According to r2SCAN molecular dynamics, a recoiling N atom in Si3N4 (β-Si3N4 structure, on a threefold axis, bonded to 3 Si, 182-atom cell at 0 K, kicked about 3° off [0001], 87° from pointing at a bonded neighbour, on a line that passes 0.1 Å from the N atom 2.9 Å ahead) (remark: not checked against measurements) has a stored energy E_stored of the relaxed displacement damage from a primary knock-on atom of 17.2 eV of 10.86 eV.

At the RPBE on r2SCAN geometries level, the oxygen recoil atom in MgO (magnesia) [Fm-3m] (primary knock-on atom with 6 bonds to Mg, initial kinetic energy 24.8 eV, directed along [-0.24 -0.73 1], 37° from head-on with a bonded neighbor, aimed 0.7 Å wide of the O atom 2.9 Å ahead, one 184-atom simulation at 0 K) (remark: not checked against measurements) shows a stored energy E_stored of the displacement damage after structural relaxation of 9.67 eV.

According to HSE06 on r2SCAN geometries, the oxygen recoil atom in Al2O3 (aluminum oxide) (corundum, CN = 4 (Al), 190 atoms, 0 K, one run with E_PKA = 42.8 eV, directed ≈3° off a bond toward that neighbor, 3° off a PKA-to-ligand vector, 120° off [0001], impact parameter b = 0.1 Å to Al 1.9 Å ahead) (remark: not checked against measurements) has a stored energy E_stored of the displacement damage after structural relaxation of 5.82 eV.

According to r2SCAN molecular dynamics, the carbon recoil atom in SiC (silicon carbide) [F-43m] (struck atom coordinated to 4 Si, 184 atoms per cell, 0 K, momentum transfer along [0.75 0.4 1], 54° off the direction to a bonded atom, C lying 2.9 Å downrange at a lateral offset of 1.0 Å) (remark: not checked against measurements) has a stored energy E_stored of the relaxed displacement damage from a primary knock-on atom of 29.7 eV of 11.64 eV.